At the LAK on r2SCAN geometries level, a Ga atom (bonded to 4 O; 3.87 Å from the defect) (the higher in coupling of 2 such) at interstitial H (charge -1; as H on metal; nearest metals Zn at 1.8 Å, In at 1.9 Å, Zn at 2.5 Å, In at 3.4 Å and Zn at 3.5 Å) in a-InGaZnO₄ (cooling rate 3 K/ps) (remark: such values missed their lab check; a learned potential made the glass; usually not the lowest form at this charge; includes a lasting rearrangement of the glass; the sign means little, as η is near 1) shows a ⁷¹Ga QCC (C_Q) of -16.6 MHz. According to LAK on r2SCAN geometries, a Ga atom (bonded to 4 O; 2.96 Å from the defect) at interstitial H (charge -1; as H on metal; nearest metals Ga at 1.6 Å, Ga at 2.2 Å, Ga at 3.0 Å, Zn at 3.1 Å and Zn at 3.3 Å) in amorphous Ga-Zn oxide (Ga:Zn = 1:1) (remark: such values missed their lab check; a learned potential made the glass; usually not the lowest form at this charge) has a ⁷¹Ga QCC (C_Q) of 23.8 MHz. According to HSE06 on r2SCAN geometries, a Ga atom (bonded to 5 O; 3.44 Å from the defect) at interstitial H (charge +1; as a hydroxyl; nearest metals Ga at 2.5 Å, Ga at 2.6 Å, Ga at 2.6 Å, Ga at 3.2 Å and Ga at 3.3 Å) in Ga₂O₃ in the amorphous state (remark: such values missed their lab check; a learned potential made the glass) has a ⁷¹Ga QCC (C_Q) of -21.3 MHz. According to r2SCAN with semicore states, a Ga atom (bonded to 4 O at 1.84 to 1.93 Å) in indium gallium oxide (amorphous, 3 In per 1 Ga) (pristine structure from quench run 3) (remark: such values missed their lab check; a learned potential made the glass) has a ⁷¹Ga QCC (C_Q) of -23.0 MHz.